Simulation summary

Q: What does Stillinger-Weber (force field) give for Cd3 Hg2 S2 Te3 (Cm)?
A: The lowest q = 0 optical phonon frequency ν_opt (minus sign if imaginary) is 42.35 cm-1.

Task: estimate the r²SCAN result for Al2 As3 Ga1 (P3m1) (+1.2% biaxial strain in the (0001) plane).
Answer: lowest q = 0 optical phonon frequency ν_opt (minus sign if imaginary) 64.67 cm-1

Task: estimate the LDA result for CdI2-type PtSe2.
Answer: lowest q = 0 optical phonon frequency ν_opt (minus sign if imaginary) 162.0 cm-1

Task: estimate the PET-MAD-S 1.6 (machine-learned potential) result for C1 Hf3 N2 (C2/m).
Answer: lowest q = 0 optical phonon frequency ν_opt (minus sign if imaginary) 99.17 cm-1

Q: What does GGA-PBEsol give for Mg3ZnO4 (Pmm2)?
A: The lowest q = 0 optical phonon frequency ν_opt (minus sign if imaginary) is 90.80 cm-1, the orientationally averaged electronic relative permittivity ε_r,∞ is 3.396 and the static refractive index n(0) averaged over directions is 1.843.

Q: What does CHGNet 0.3.0+D3(BJ) (machine-learned potential) give for perovskite KNiF3 (+1.6% biaxial strain in the (001) plane, other dimensions held)?
A: The lowest q = 0 optical phonon frequency ν_opt (minus sign if imaginary) is 85.54 cm-1.

Q: What does PET-OMAD-S (machine-learned potential) give for O6 Sb2 W1 (Aea2)?
A: The lowest q = 0 optical phonon frequency ν_opt (minus sign if imaginary) is 41.12 cm-1.

Task: estimate the r²SCAN result for Pb1 S1 Sn1 Te1 (Pmmn) (+2.4% uniaxial strain along [001]).
Answer: lowest q = 0 optical phonon frequency ν_opt (minus sign if imaginary) -58.47 cm-1

Q: What does PET-OMat-S (machine-learned potential) give for N1 Nb1 V1 (P3m1)?
A: The lowest q = 0 optical phonon frequency ν_opt (minus sign if imaginary) is 152.5 cm-1.